Calculated properties

## wurtzite-stannite Ag₂ZnSnS₄
r2SCAN+D3(BJ)-ATM results
theoretical bandgap energy: 0.84 eV